DFT results

Within DFT-r2SCAN, Mn4InGaC2 (P-6m2) is found to have a slope of ln(magnetic moment) vs. ln(volume) of 0.71 and an inverse volume compressibility of 147 GPa.
Within r2SCAN + SOC, K4La3InO8 (R-3m) is found to have a spin-splitting energy ΔE (VB) of 0.00 meV, a k-linear spin-splitting coefficient of the valence band of 0.00 eV Å, a spin-splitting energy ΔE (CB) of 0.00 meV and a CB spin-splitting coefficient α of 0.00 eV Å.
Nd2O2(CO3) (Cmcm) was studied in DFT-r2SCAN, where its nearest-neighbour C–O distance equals 1.27 Å and its nearest-neighbour Nd–O distance equals 2.38 Å.
Within DFT-r2SCAN, YRhH3 (Cmcm) is found to have a nearest-neighbour Rh–H distance of 1.66 Å and a nearest-neighbour Y–H distance of 2.31 Å.
Within r2SCAN+U, TlCdMoF7 (Cmcm) is found to have an effective mass of electrons along the crystallographic a axis of 3.2 m_0, an electron m* (∥ b) of 4.8 m_0 and a c-axis electron effective mass of 6.9 m_0.
Within DFT-r2SCAN, Ba4CuAg3 (Pmm2) is found to have a principal EFG component V_zz at the Cu site of -2.89 ×10²¹ V/m², an asymmetry parameter η of the Cu EFG tensor of 0.96, a modulus of the copper nuclear quadrupole coupling e²Qq/h of 15.4 MHz and a position of the highest-frequency peak in the copper NQR spectrum of 8.79 MHz.
C16H12Cl2O2 (P-1) was studied in r2SCAN+rVV10, where its n-type DOS effective mass equals 9.4 m_0, its effective density of states in the conduction band at room temperature equals 7.2e+20 cm⁻³, its energy offset of the second conduction band from the first equals 0.01 eV, its m_h equals 8.4 m_0, its hole density-of-states effective mass equals 8.5 m_0 and its VB effective density of states at room temperature equals 6.3e+20 cm⁻³.
Within DFT-r2SCAN, Ti2SnO6 (P-31m) is found to have a principal EFG component V_zz at the Ti site of 1.35 ×10²¹ V/m², an asymmetry parameter η of the Ti EFG tensor of 0.00, a modulus of the titanium nuclear quadrupole coupling e²Qq/h of 8.05 MHz, a position of the highest-frequency peak in the titanium NQR spectrum of 1.73 MHz, a principal EFG component V_zz at the Sn site of -0.77 ×10²¹ V/m² and an asymmetry parameter η of the Sn EFG tensor of 0.00.